Simulation summary

compound & symmetry & case & method & calculated bandgap [eV] & expt. \\
\hline
Rb2PtC2 & P-3m1 & on the lattice of Cs2PtC2 & HSE06@PBE & 1.71 & - \\
InS & R3m & - & HSE06+D4 & 1.55 & InS (β, orthorhombic, Pnnm): band gap 2.07 eV (indirect) \\
defect chalcopyrite cadmium indium selenide & - & - & DFT (LDA) & 0.74 & band gap 1.3 eV (β, indirect, absorption edge) \\
ordered Li$_{3}$P$_{0.5}$As$_{0.5}$ & P-6m2 & biaxially strained by +1.5% in the (10-10) plane & AM05 & 0.59 & - \\
CuSbOSe & R3m & at 4 GPa & PBE+D4 & 0.24 & - \\
Zr$_{5}$Al$_{2}$C$_{3}$ & R-3m & uniaxial strain ε = +3% along [11-20] & PBE+rVV10L & 0.00 & - \\
TiTaC2 & R-3m & - & PBEsol+SOC & 0.00 & - \\
WSnSe$_{4}$ & Pmn2$_{1}$ & at 4 GPa & DFT-PBEsol & 0.00 & - \\